DFT results

RPBE run on S substituting for Cu at the Σ5 (310)[001] symmetric tilt grain boundary in θ-CuAl2, 1 solute atom per 0.91 nm² (remark: not checked against measurements; the solute relaxes over 1 Å off that site) finished: segregation energy from its most stable form, off the lattice sites beside an empty Cu site, in bulk CuAl2 (negative if bound) (most stable site) = -0.66 eV